Crystal; Method; Remark; Fragmentation energy at 0 K [eV]
gas-phase dissociation MoCl5(NHtBu)⁺ (rearranged) → MoCl4(NHtBu)⁺ + Cl; ωB97M-V//ωB97X-D3(BJ); "not checked against measurements; the ion is at best metastable"; 1.72
unimolecular decomposition SeCl₄⁻ → Cl⁻ + SeCl₃ in vacuum; ωB97M-V//ωB97X-D3(BJ); not checked against measurements; 1.87